Calculated properties

When AlGaSe3 in Pmm2 (1 + 1 superlattice) is calculated with DFT-PBEsol, the CBM effective mass is 0.16 m_e.
When zinc gallium selenide (ZnGa2Se4) in P-42m is calculated with DFT-r2SCAN, the CBM effective mass is 0.16 m_e.
We ran mBJ on PbSn2S2Se in Cmc21 and found that its CBM effective mass is 0.31 m_e.
When yttrium scandium nitride (YScN2) in P4/nmm (2 + 2 superlattice) is calculated with DFT-HSE06 (remark: doubtful), the CBM effective mass is 0.25 m_e.